Within DFT (r2SCAN), rhombohedral NbCu3SeS3 (R3m) is found to have a ratio of bulk modulus to shear modulus of 1.56, a longitudinal sound velocity vL of 4.17 km s⁻¹, a vt of 2.45 km s⁻¹, a mean sound velocity vm of 2.72 km s⁻¹, a T_Debye of 293 K and a minimum lattice thermal conductivity κ_min of 0.66 W m-1 K-1.
Within r2SCAN+U+rVV10, monoclinic WRbOBr4 (C2/m) is found to have a ratio of bulk modulus to shear modulus of 1.47, a longitudinal sound velocity vL of 3.15 km s⁻¹, a vt of 1.88 km s⁻¹, a mean sound velocity vm of 2.09 km s⁻¹, a T_Debye of 206 K and a minimum lattice thermal conductivity κ_min of 0.42 W m-1 K-1.
Within DFT (r2SCAN), monoclinic Mo3TiAs4 (Pm) (remark: metallic, and in good metals electrons carry most of the heat) is found to have a ratio of bulk modulus to shear modulus of 1.84, a longitudinal sound velocity vL of 5.85 km s⁻¹, a vt of 3.29 km s⁻¹, a mean sound velocity vm of 3.66 km s⁻¹, a T_Debye of 428 K and a minimum lattice thermal conductivity κ_min of 1.1 W m-1 K-1.
TaFeIrAl (F-43m) was studied in DFT (r2SCAN) (remark: metallic, and in good metals electrons carry most of the heat), where its ratio of bulk modulus to shear modulus equals 2.32, its longitudinal sound velocity vL equals 5.18 km s⁻¹, its vt equals 2.71 km s⁻¹, its mean sound velocity vm equals 3.03 km s⁻¹, its T_Debye equals 372 K and its minimum lattice thermal conductivity κ_min equals 1.0 W m-1 K-1.
Within DFT (r2SCAN), orthorhombic SnGd2S5 (Pbam) is found to have a ratio of bulk modulus to shear modulus of 1.78, a longitudinal sound velocity vL of 4.97 km s⁻¹, a vt of 2.82 km s⁻¹, a mean sound velocity vm of 3.13 km s⁻¹, a T_Debye of 337 K and a minimum lattice thermal conductivity κ_min of 0.77 W m-1 K-1.
Within DFT (r2SCAN), monoclinic Zn9Pd3Y (C2/m) (remark: metallic, and in good metals electrons carry most of the heat) is found to have a ratio of bulk modulus to shear modulus of 2.55, a longitudinal sound velocity vL of 4.57 km s⁻¹, a vt of 2.32 km s⁻¹, a mean sound velocity vm of 2.60 km s⁻¹, a T_Debye of 310 K and a minimum lattice thermal conductivity κ_min of 0.82 W m-1 K-1.
Cu3Zn5 (P4/mmm) was studied in DFT (r2SCAN) (remark: metallic, and in good metals electrons carry most of the heat), where its ratio of bulk modulus to shear modulus equals 3.30, its longitudinal sound velocity vL equals 4.56 km s⁻¹, its vt equals 2.12 km s⁻¹, its mean sound velocity vm equals 2.38 km s⁻¹, its T_Debye equals 304 K and its minimum lattice thermal conductivity κ_min equals 0.89 W m-1 K-1.
diopside-type MgCaGe2O6 was studied in DFT (r2SCAN), where its ratio of bulk modulus to shear modulus equals 1.81, its longitudinal sound velocity vL equals 6.56 km s⁻¹, its vt equals 3.70 km s⁻¹, its mean sound velocity vm equals 4.12 km s⁻¹, its T_Debye equals 537 K and its minimum lattice thermal conductivity κ_min equals 1.5 W m-1 K-1.